## rhombohedral InKO2 [R-3m], using the KLuO2 cell parameters
B3LYP results
calculated energy gap: 3.50 eV

## KB3S5 [P1], +2.4% uniaxial strain along [010]
DD-PBE0 results
calculated Eg^dir: 4.473 eV

## orthorhombic Al2YN3 [Imm2]
DFT-PBEsol results
mean atomic volume: 12.5 A^3/atom

## trigonal Sn2Pb3MgSe6 [P3m1], +1.8% shear deformation between [11-20] and [1-100]
DFT-r2SCAN results
mean nearest-neighbor separation: 2.961 Å
minimum first-shell distance around Mg: 2.801 Å
maximum distance from Mg to its first-shell neighbors: 2.886 Å